Simulation summary

PBEsol predicts that monoclinic Mo<sub>2</sub>Pt<sub>4</sub>NiSi<sub>5</sub> (Pm, #6) (+2% strain along [001], no Poisson relaxation) has a near-Fermi-level density of states (DOS, window half-width ≈ 0.4 eV) of 0.469 states/eV per atom, a strain energy of 5.247 meV/atom and a longitudinal stress in uniaxial tension (+) or compression (−) of 5.858 GPa.